DFT results

PBE+D3(BJ) gives a sheet of monoclinic InSb$_3$Se$_3$Te$_3$ in Pm (2-layer slab) a mean NN distance of 2.849 Å, a vertical height h between the lowest and highest atoms of 16.76 Å and a mean interlayer d-spacing of 9.643 Å.
DFT (PBEsol) predicts that the tetragonal ordered Cd$_{0.5}$Zn$_{0.5}$Te (110) surface in I$\bar{4}$2d (6.7 Å thick film) has a mean NN distance of 2.624 Å, a vertical distance between the film's topmost and bottommost nuclei of 4.987 Å and a separation of the closest pair of atoms of 2.563 Å.
DFT (PBE) gives a (111) film of AlZr$_3$ (ca. 8 Å thick, outermost aluminum exchanged for thallium) a mean NN distance of 3.006 Å, a vertical height h between the lowest and highest atoms of 5.754 Å and a minimum distance d$_{min}$ from a substitution site to any atom in the rest of the slab of 3.133 Å.
DFT (PBE) predicts that the (010) surface of Pd2Zn in Pnma (8.4 Å film) has a mean NN distance of 2.582 Å, a vertical distance between the film's topmost and bottommost nuclei of 6.321 Å and a separation of the closest pair of atoms of 2.566 Å.
DFT (PBEsol) gives the (110) surface of sinoite (disilicon dinitride oxide) (4.7 Å thick film) a mean NN distance of 1.637 Å, a vertical distance between the film's topmost and bottommost nuclei of 3.082 Å and a separation of the closest pair of atoms of 1.608 Å.
PBE+D3(BJ) gives a sheet of rhombohedral SeTeTi in R3m (3-layer slab) a mean NN distance of 2.627 Å, a vertical height h between the lowest and highest atoms of 16.53 Å and a mean interlayer d-spacing of 6.561 Å.
DFT (PBE) predicts that the cubic HgLiMgPd (110) surface in F$\bar{4}$3m (6.9 Å thick film) has a mean NN distance of 2.746 Å, a vertical distance between the film's topmost and bottommost nuclei of 4.990 Å and a separation of the closest pair of atoms of 2.704 Å.
r2SCAN meta-GGA predicts that the rock-salt tin telluride (110) surface in Fm$\bar{3}$m (6.8 Å thick film) has a mean NN distance of 3.097 Å, a vertical distance between the film's topmost and bottommost nuclei of 4.300 Å and a separation of the closest pair of atoms of 3.079 Å.
PBE+D3(BJ) predicts that a sheet of monoclinic NbPdSe$_6$Ta in Cm (2-layer slab) has a mean NN distance of 2.532 Å, a vertical height h between the lowest and highest atoms of 10.00 Å and a mean interlayer d-spacing of 6.082 Å.
DFT (PBE) gives the monoclinic ordered Sc$_{0.75}$In$_{0.25}$N (010) surface in C2/m (8.1 Å thick film) a mean NN distance of 2.152 Å, a vertical distance between the film's topmost and bottommost nuclei of 6.509 Å and a separation of the closest pair of atoms of 2.047 Å.
DFT (PBEsol) predicts that the (010) surface of NbMo in Cmmm (18.2 Å film) has a mean NN distance of 2.728 Å, a vertical distance between the film's topmost and bottommost nuclei of 15.90 Å and a separation of the closest pair of atoms of 2.658 Å.
DFT-LDA predicts that the trigonal BiGaNiZn (11$\bar{2}$0) surface in P3m1 (4.1 Å thick film) has a mean NN distance of 2.371 Å, a vertical distance between the film's topmost and bottommost nuclei of 3.152 Å and a separation of the closest pair of atoms of 2.251 Å.
r2SCAN meta-GGA predicts that the trigonal ordered Sc$_{0.5}$In$_{0.5}$N (11$\bar{2}$0) surface in P3m1 (7.1 Å thick film) has a mean NN distance of 2.060 Å, a vertical distance between the film's topmost and bottommost nuclei of 5.420 Å and a separation of the closest pair of atoms of 2.010 Å.
DFT (PBEsol) gives the (11-20) surface of LiFeN in P63mc (8.8 Å film) (remark: doubtful) a mean NN distance of 1.844 Å, a vertical distance between the film's topmost and bottommost nuclei of 7.535 Å and a separation of the closest pair of atoms of 1.733 Å.
DFT (PBE) gives a sheet of Mo$_2$SSe$_2$Te a mean NN distance of 2.552 Å, a vertical height h between the lowest and highest atoms of 3.792 Å, a lattice parameter along the a axis of 6.583 Å, a lattice parameter b of 6.849 Å, a mean bond length at the Te site for 3-fold coordination of 2.795 Å and a mean bond length at the S site for 3-fold coordination of 2.526 Å.
r2SCAN+D3(BJ) predicts that a sheet of rhombohedral molybdenum disulfide (3-layer slab) has a mean NN distance of 2.401 Å, a vertical height h between the lowest and highest atoms of 15.43 Å and a mean interlayer d-spacing of 6.159 Å.